Calculated properties

[HSE] strontium lutetium bismuth oxide Sr₂LuBiO₆ in #12, -0.8% biaxial strain in the (010) plane: mean atomic volume = 14.4 A^3/atom